Computed values

Q: What does HSE give for a twofold-coordinated N with a dangling bond (bonded to two Si) near the Si3N4/Si(001) interface (3.0 Å into the amorphous Si3N4 from interface 1, total charge 0, reaction: N• + H2 → N-H + H) (remark: one path at one site in one model; the released atom ends up bonded, not free; an end point may not be fully relaxed; the path dips below its end; not checked against measurements)?
A: The energy of the final state relative to the neutral dangling bond alone and H2 in the gas is -0.54 eV.

Q: What does r²SCAN give for Mo on Hf's site in a stack of monoclinic HfO2(010) between Mo(110) electrodes with 5.6 more O per nm² (3.2 Å from the electrode's outer plane at interface 1, in the monoclinic HfO2, at a site bonded to 7 O, 9.4×10¹³ per cm²) (remark: one site in one model)?
A: The number of Bader electrons that the electrode gains from the defect is 0.01, the length of the Mo atom's shortest bond, to O is 1.98 Å and the Bader charge of the Mo atom is 2.31 e.

Task: estimate the r²SCAN-D4//ωB97X-D3(BJ) result for the gas-phase dissociative electron attachment e⁻ + ScCl3(NHMe2) → ScCl2(NHMe2)⁻ + Cl (remark: not checked against measurements; a ground state's spin is unsure).
Answer: thermochemical threshold energy at 0 K 5.07 eV

Q: What does HSE give for interstitial F next to interstitial H in InGaZnO4 in P2/m (Ga and Zn ordered in rows, charge +1, spin 1/2, about C1 symmetry, nucleus: In with 6 O at 2.15 to 2.26 Å, 3.16 Å from the atom with the most spin) (remark: a lower, rearranged state exists)?
A: The quadrupole coupling eQVzz/h of ¹¹⁵In is 206 MHz, the field-gradient asymmetry η is 0.49, the net spin on the atom (in its Voronoi cell) is -0.001 electrons, the net s spin on the atom (in its PAW sphere) is -0.001 electrons and the net p spin on the atom (in its PAW sphere) is -0.001 electrons.

Task: estimate the CCSD(T)//ωB97X-D3(BJ) result for the gas-phase dissociative electron attachment e⁻ + GaMe(NMe2) → GaMe + NMe2⁻ (remark: not checked against measurements).
Answer: thermochemical threshold energy at 0 K 1.11 eV

Task: estimate the RPBE//rev-vdW-DF2 result for loss of chlorine to the surface, cyclo[CH(SiCl)CHCHCHCH]* → cyclo[CH(Si)CHCHCHCH]* + Cl*, on Ru/Si-terminated CsCl-type RuSi(110).
Answer: activation barrier from the adsorbed reactant 1.12 eV

Task: estimate the ωB97M-V//ωB97X-D3(BJ) result for the gas-phase dissociative ionization e⁻ + W(CO)5(NCMe) → W(CO)5⁺ + MeCN + 2 e⁻ (NCMe: acetonitrile) (remark: not checked against measurements; far from the other functionals).
Answer: thermochemical threshold energy at 0 K 9.36 eV

Q: What does TASK give for a regular Si-Si bond near the interface of SiO2 on Si(110) (model 2) (1.8 Å into the Si from interface 2, at a site bonded to 1 O + 3 Si) (remark: one site in one model; shallow levels aren't counted)?
A: The stable charge across the gap of Si is 0.00 e.